Compound	System	Functional	Remark	Bond dissociation energy at 0 K [eV]
the gas-phase dissociation GeHBr3 → GeHBr2 + Br	-	PBE0-D3(BJ)//ωB97X-D3(BJ)	not checked against measurements	3.25
gas-phase dissociation tmeda → (CH3)2NCHCH2N(CH3)2 + H	parent molecule: tetramethylethylenediamine	CCSD(T)//ωB97X-D3(BJ)	not checked against measurements	3.81
gas-phase dissociation Mo(NtBu)2 → Mo(NtBu) + NtBu	-	PBE0-D3(BJ)//ωB97X-D3(BJ)	not checked against measurements; a ground state's spin is unsure	4.79
unimolecular decomposition of CBr3I(g) to CBr2I(g) and Br(g)	-	B2GP-PLYP-D3(BJ)//ωB97X-D3(BJ)	not checked against measurements	2.23
unimolecular decomposition of La(SiH3)Cl2(g) to La(SiH3)Cl(g) and Cl(g)	-	CCSD(T)//ωB97X-D3(BJ)	not checked against measurements	5.28
gas-phase dissociation GeMeCl3 → GeMeCl2 + Cl	-	B2GP-PLYP-D3(BJ)//ωB97X-D3(BJ)	not checked against measurements	4.00
gas-phase dissociation AlMe2(SMe) → AlMe(SMe) + CH3	-	PBE0-D3(BJ)//ωB97X-D3(BJ)	not checked against measurements	3.34
gas-phase dissociation Si(iPr)Cl3 → Si(iPr)Cl2 + Cl	-	ωB97M-V//ωB97X-D3(BJ)	not checked against measurements	4.89
the gas-phase dissociation InCl(NMe2)2 → In(NMe2)2 + Cl	-	PBE0-D3(BJ)//ωB97X-D3(BJ)	not checked against measurements	3.93
the gas-phase dissociation HfCpBr2 → HfCpBr + Br	-	ωB97M-V//ωB97X-D3(BJ)	not checked against measurements; a ground state's spin is unsure; spin-contaminated	4.44
unimolecular decomposition of NbFCl2(g) to NbFCl(g) and Cl(g)	-	ωB97M-V//ωB97X-D3(BJ)	not checked against measurements	4.44
unimolecular decomposition of SiF2Cl(g) to SiF2(g) and Cl(g)	-	r²SCAN-D4//ωB97X-D3(BJ)	not checked against measurements	2.99
unimolecular decomposition of ZrF2(OH)2(g) to ZrF(OH)2(g) and F(g)	-	r²SCAN-D4//ωB97X-D3(BJ)	not checked against measurements	6.68
unimolecular decomposition of SbOF3(g) to SbF3(g) and O(g)	-	r²SCAN-D4//ωB97X-D3(BJ)	not checked against measurements	2.01
unimolecular decomposition of CFCl3(g) to CFCl2(g) and Cl(g)	-	PBE0-D3(BJ)//ωB97X-D3(BJ)	not checked against measurements	3.09
the gas-phase dissociation OsS3 → OsS2 + S	-	CCSD(T)//ωB97X-D3(BJ)	not checked against measurements; some of this molecule's thresholds have a large triples correction	4.91